Calculated properties

We ran PW91 on SrAl2Si2 in P-3m1 (at 2 GPa) and found that its cell volume per atom is 22 A^3/atom.
We ran DFT-r2SCAN on GeSb2SeTe3 in Imm2 and found that its theoretical E_gap is 0.0 eV.